{"compound": "TiS2 (titanium disulphide)", "space_group": "P-3m1", "method": "Meep, on r2SCAN with the gap of HSE06", "wire-grid polarisation extinction ratio for 365 nm light [dB]": 10.0, "wire grid polarizer transmission (365 nm) [%]": 71}
{"compound": "C3 N1 Zr4", "space_group": "R-3m", "method": "Meep, on r2SCAN", "wire-grid polarisation extinction ratio for 365 nm light [dB]": 24.9, "wire grid polarizer transmission (365 nm) [%]": 67}
{"compound": "Y2B4C", "space_group": "Pbam", "method": "Meep, on r2SCAN", "wire-grid polarisation extinction ratio for 365 nm light [dB]": 20.6, "wire grid polarizer transmission (365 nm) [%]": 66}
{"compound": "Ca2Ru3Ir2B4", "space_group": "Fmmm", "method": "Meep, on r2SCAN", "wire-grid polarisation extinction ratio for 365 nm light [dB]": 24.8, "wire grid polarizer transmission (365 nm) [%]": 66}